Computed values

PBEsol (partly with r2SCAN force constants) + T-matrix and Boltzmann transport gives a hydrogen interstitial in monoclinic hafnium(IV) oxide [#14] (defect charge -1, conc. 1E20 cm-3, w/o free-carrier scattering, directional avg.) (remark: the same calculation in r2SCAN missed its lab check on dopants that give free carriers; the defect's scattering is probably a little low; the host's anharmonic force constants fit less well than usual) a lattice thermal conductivity at 300 K (with only the defect's force-constant change, as if it had no mass) of 11.5 W/(m K).

LDA gives polar orthorhombic (Pca21) Hf0.5Zr0.5O2 with Gd on 3.12% of the cation sites and Ta on 3.12% of the cation sites (stress-free, one quasi-random Hf15Zr15GdTaO64 cell, single domain, axis 1 the long one and 3 along the polarization as counted from fluorite) (remark: not checked against measurements) a piezoelectric constant e33 of -1.66 C/m², a piezoelectric constant e31 of -1.33 C/m², a piezoelectric constant e32 of -1.54 C/m², a piezoelectric constant e15 of -0.18 C/m² and a piezoelectric constant e24 of 0.76 C/m².

PBEsol + transition-state theory with r2SCAN vibrations predicts that the Cu adatom on Al-terminated θ-CuAl2(001) (ideal cut, lowest-energy termination) (remark: the same calculation in r2SCAN missed its lab check on pure metals' adatoms) has a log10 of the defect's own diffusion coefficient in cm²/s at 300 °C of -6.8, a log10 of the surface mass-transport diffusivity δD in cm³/s at 100 °C (stoichiometric crystal) of -26.4, a log10 of the surface mass-transport diffusivity δD in cm³/s at 300 °C (stoichiometric crystal) of -20.6 and a log10 of the surface mass-transport diffusivity δD in cm³/s at 400 °C (stoichiometric crystal) of -19.0.

rev-vdW-DF2 predicts that Br_Si in MoSi₂(112) (tetragonal phase, Si termination, depth 4.4 Å) (remark: this method missed its lab check on pure metals) has a substitution energy (Br taken from gaseous HBr minus ½ H2, Si returned to solid Si) of 3.49 eV.

r²SCAN predicts that an O atom (bonded to 1 Ga and 2 Zn; 3.58 Å from the defect) at interstitial H (charge -1; as a hydroxyl; nearest metals Ga at 2.5 Å, Zn at 2.5 Å, Ga at 2.6 Å, In at 3.0 Å and Zn at 3.4 Å) in amorphous In-Ga-Zn oxide (In:Ga:Zn = 1:3:2) (remark: such values missed their lab check; a learned potential made the glass; metals trap two of the electrons, and in HSE06 such forms are almost never as stable as charge +1) has a quadrupole coupling C_Q of ¹⁷O of 5.24 MHz and a field-gradient asymmetry η of 0.82.

transition-state theory on r2SCAN+rVV10 gives the reaction Ru(dmbd)(CO)3 → Ru(dmbd)(CO)2* + CO* (Ru(dmbd)(CO)3 = tricarbonyl(2,3-dimethylbutadiene)ruthenium) at a full inhibitor layer of butanethiol (bound by BuSH → C4H9S* + ½ H2; 6.1 per nm²) on clean (111) surface of copper (surface cell area 1.48 nm², p = 10 Pa) (remark: not checked against measurements; a surface atom is drawn up, over an unknown barrier; from a constrained structure, not a true saddle; the final products' energy is unknown; with estimated vibrations) a log10 of the net rate per site in s⁻¹, ignoring competing reactions (150 °C) of -58.0, a log10 of the net rate per site in s⁻¹, ignoring competing reactions (250 °C) of -47.6 and a log10 of the net rate per site in s⁻¹, ignoring competing reactions (350 °C) of -40.5.

transition-state theory on optB88-vdW//r2SCAN+rVV10 predicts that the reaction OH* + BuSH → SBu* + H2O (BuSH = butanethiol) on hydroxyl-covered hexagonal La₂O₃(0001) (OH coverage 10.0 nm⁻²) (surface cell area 1.20 nm², p = 10 Pa) (remark: not checked against measurements; an upper limit; the slab has a lower form; the surface has many forms, and lower ones may exist) has a Arrhenius activation energy of desorption of the gaseous product (250 °C) of 0.74 eV and a log10 of the rate constant of desorption of the gaseous product in s⁻¹ (250 °C) of 9.2.

LDA predicts that a 4-layer stack of H-MoTe2 in AbA BcB CaC AbA stacking (planes listed from the bottom, A/B/C for anions, doped via symmetric top and back gates, Fermi-Dirac smearing of 300 K, atomic coordinates frozen) (remark: not checked against measurements) has a share of the carriers on layer 1 from the bottom with 0.3×10¹³ electrons per cm² of 0.34, a share of the carriers on layer 2 from the bottom with 0.3×10¹³ electrons per cm² of 0.40, a share of the carriers on layer 3 from the bottom with 0.3×10¹³ electrons per cm² of 0.20, a share of the carriers on layer 4 from the bottom with 0.3×10¹³ electrons per cm² of 0.05, a share of the carriers on layer 1 from the bottom with 1×10¹³ electrons per cm² of 0.34 and a share of the carriers on layer 2 from the bottom with 1×10¹³ electrons per cm² of 0.39.

r2SCAN+rVV10 gives wurtzite AlN containing 41.7 at.% scandium relative to total cations ((0001) layer biaxially strained by -1%, one quasi-random Al₂₈Sc₂₀N₄₈ structure, one polar domain) a clamped-ion elastic constant C33 of 350 GPa.

r2SCAN+rVV10 predicts that polar orthorhombic (Pca21) HfO2 with Gd on 6.25% of the cation sites and Nb on 6.25% of the cation sites (stress-free, one quasi-random Hf28Gd2Nb2O64 cell, uniform polarization reversal with oxygen crossing the cation planes, through Pbcm) has a mean travel of the anions relative to the cations of 0.692 Å and an effective charge of an anion over its travel of -2.03 e.

HISS gives a Ga vacancy with added 2 H near the interface of amorphous SiO2 on amorphous InGaZnO4 (model 2) (within non-crystalline InGaZnO₄, 2.4 Å from interface no. 1) (remark: one site in one model; a metastable level in HSE06; the defect moves or rebonds away from this site; includes a wider rearrangement of the stack; the same calculation in HSE06 missed its lab check) a transition level above valence band of amorphous InGaZnO4 (+3/+2) of 1.74 eV, a transition level above valence band of amorphous InGaZnO4 (+2/+1) of 1.63 eV and a transition level above valence band of amorphous InGaZnO4 (+1/0) of 2.51 eV.

PBEsol ΔSCF on r2SCAN+rVV10 geometries gives a surface Ru atom (bonded to 2 H and 9 Ru; level with the adsorbate-free surface's top heavy atom; one of 3 alike) beside reacted CH3 (turned into CH4 (with H from the slab, with no bond to the surface)) on Ru(0001), with a full layer of H in fcc hollows (coverage 0.99 per nm²) (remark: other products may be lower) a core-level Ru 3d5/2 binding energy (from the Fermi level, calibrated to one measured line) of 279.74 eV and a core-level Ru 3d5/2 binding-energy shift (relative to the substrate's own line) of -0.25 eV.